{"compound": "BaCoOsO₆", "space_group": "#149", "method": "r²SCAN+U", "electrons per atom (filled shells, O 2p)": 4.9, "band centre from the valence band top (filled shells, O 2p) [eV]": -3.81}
{"compound": "La₅Co₂Cu", "space_group": "#140", "method": "r2SCAN", "energy of formation [eV per atom]": 0.0}
{"compound": "Hf₃Ti₄As₄", "space_group": "#71", "method": "r2SCAN", "electrons per atom (filled shells, Hf 5d)": 3.2, "band centre from the Fermi level (filled shells, Hf 5d) [eV]": -2.46, "electrons per atom (filled shells, Ti 3d)": 3.0, "band centre from the Fermi level (filled shells, Ti 3d) [eV]": -1.61, "electrons per atom (filled shells, As 4s)": 1.5, "band centre from the Fermi level (filled shells, As 4s) [eV]": -12.10}
{"compound": "V₂ICl₅", "space_group": "#1", "method": "r²SCAN+U+rVV10", "energy above hull [meV/atom]": 60, "density [g/cm³]": 3.17, "formation energy with spin-orbit coupling [eV/atom]": -1.295}